Calculated properties

- trigonal NaYBi₂MgI₁₂ [P312, trigonal]: HSE06 calculated bandgap energy 3.67 eV
- tetragonal Ba₃Pb₂O₃ [P4/nmm, tetragonal], (001) face: r2SCAN (remark: on the BaO side of (001), nearest to Ba and O) r2SCAN activation energy for H₂ dissociation from the gas phase 0.05 eV, ΔE‡_diss(H₂*, r²SCAN) 0.14 eV, r2SCAN TS energy for H₂ dissociation relative to the gas-phase molecule and clean surface 0.05 eV